Computed values

crystal, symmetry, method, mean plasma frequency [eV]
LaMnC, P4/nmm, "r2SCAN+rVV10, from the Fermi surface", 3.19
Ba2Nb5O9, P4/mmm, "r2SCAN, from the Fermi surface", 3.05
ScTi, P-6m2, "r2SCAN, from the Fermi surface", 2.54
Ac4GeSe3, R-3m, "r2SCAN, from the Fermi surface", 3.05
Ba3CaGa3, P63/mmc, "r2SCAN, from the Fermi surface", 1.82
Fe13Ge2, P-1, "r2SCAN, from the Fermi surface", 4.03
Ti3Bi2, R-3m, "r2SCAN, from the Fermi surface", 1.91
thorium sesquiselenide, R-3m, "r2SCAN+rVV10, from the Fermi surface", 2.73
Y4RuIn3, P4/mmm, "r2SCAN, from the Fermi surface", 3.52
Mg2NiZn3, R-3m, "r2SCAN, from the Fermi surface", 5.68
tantalum monoxide, Pm-3m, "r2SCAN, from the Fermi surface", 5.32
antiperovskite Sc3InN, -, "r2SCAN, from the Fermi surface", 2.96
NaCl-type yttrium monotelluride, -, "r2SCAN+rVV10, from the Fermi surface", 5.93
Ti2NbPd, Fm-3m, "r2SCAN, from the Fermi surface", 4.41
Ba2In2Sb3, C2/m, "r2SCAN, from the Fermi surface", 1.42
ordered VW0.5Mo0.5, Fm-3m, "r2SCAN, from the Fermi surface", 7.74